We ran r²SCAN on the (100) surface of B3N2As (I-4m2) (5.7 Å film) and found that its surface energy is 0.7 J m⁻².
When a (112̄0) slab of C₂Sn₂Ta₃Ti (P3m1, #156) (4.8 Å film) is calculated with HSEsol+SOC (remark: doubtful: it includes the strain energy of another functional's geometry), the surface energy is 2.3 J m⁻².
When a (010) slab of Pt-Au-Ag compound PtAu₄Ag (Cmc2₁, #36) (14.8 Å film) is calculated with r²SCAN (remark: doubtful: the cells may differ in a second way, such as a distortion that only some of them made, so their differences needn't come from the stated change), the surface energy is 1.0 J m⁻².
We ran r²SCAN on a (001) slab of hafnium gold sulfide Hf₄AuS₈ (F4̄3m, #216) (15.6 Å film) (remark: doubtful: it includes the strain energy of another functional's geometry) and found that its surface energy is 0.4 J m⁻².
When a (100) slab of Ti-Zn-Ga compound Ti₃Zn₂Ga (Cmmm, #65) (7.9 Å film) is calculated with r²SCAN+SOC (remark: doubtful: it includes the strain energy of another functional's geometry), the surface energy is 1.8 J m⁻².
We ran r²SCAN on a (100) slab of barium palladium oxide BaPdO₃ (C2/m, #12) (14.6 Å film) and found that its surface energy is 0.5 J m⁻².
When a (101) slab of V-W-Pd compound VWPd₄ (P4/mmm, #123) (10.6 Å film) is calculated with GGA-PBEsol, the surface energy is 2.4 J m⁻².
We ran GGA-PBEsol on the (110) surface of Pb2Sn4S3Se3 (P2/m) (10.8 Å film) and found that its surface energy is 0.4 J m⁻².
When a (010) slab of scandium zirconium antimonide Sc₅ZrSb₆ (C2/m, #12) (12.3 Å film) is calculated with r²SCAN, the surface energy is 1.1 J m⁻².
When a (110) slab of Fe-Zn-Ga compound Fe₄ZnGa (C2/m, #12) (10.5 Å film) is calculated with HSE (remark: doubtful: it includes the strain energy of another functional's geometry), the surface energy is 1.8 J m⁻².
We ran r²SCAN+SOC on the (001) surface of Ca8PtIn2 (C2/m) (13.5 Å film) (remark: doubtful: it includes the strain energy of another functional's geometry) and found that its surface energy is 0.7 J m⁻².
When a (101) slab of cesium ruthenium arsenide CsRu₂As₂ (I4/mmm, #139) (7.7 Å film) is calculated with SevenNet-l3i5 (machine-learned potential), the surface energy is 0.8 J m⁻².